Computed values

Ca2Y2HfCO2N2 (R3m)
functional: r²SCAN
net moment: 0.00 μB/atom

monoclinic Ac2Si2S7 (P21/c, No. 14), neutral Si vacancy, μ_Si at the Si-rich limit
functional: r²SCAN
defect formation energy: 3.64 eV